Compound & Space group & Case & Theory & Remark & Result \\
\hline
Nb1 Sb1 Ti1 & P4/nmm & - & HSE06 & doubtful: it includes the strain energy of another functional's geometry & formation energy from the elements -0.4 eV per atom \\
Au1 Co2 Ni6 Pd5 & C2 & - & PBEsol & - & electronic DOS in a window of about ±0.4 eV centered on the Fermi energy 1.290 states/eV per atom; near-E$_{F}$ spin polarization -64.42 %; largest single-site spin moment (m$_{max}$) 1.954 Bohr magnetons; alloy formation enthalpy from the Imm2 parent compounds CoPd$_{3}$Ni$_{3}$ and CoAu$_{3}$Ni$_{3}$ -7.099 meV/atom \\
Al1 P1 S3 Se1 & P1 & substitutional As impurity at the S site (As$_\text{S}$) (site 2 of 3), 1-in-18 replacement & HSE06 & - & calculated maximum gap around the Fermi energy 1.817 eV; calculated gap between the highest occupied and lowest unoccupied levels 1.817 eV; net spin magnetic moment per cell 1 Bohr magnetons; largest single-site spin moment (m$_{max}$) 0.385 Bohr magnetons \\
Am1 Cl3 & P6$_{3}$/m & neutral missing Cl atom (V$_\text{Cl}$), calculated in a cell of 24 atoms & PBEsol+SOC & - & net spin magnetic moment per cell 34.68 Bohr magnetons; largest single-site spin moment (m$_{max}$) 5.780 Bohr magnetons; maximum absolute local orbital moment 1.645 Bohr magnetons \\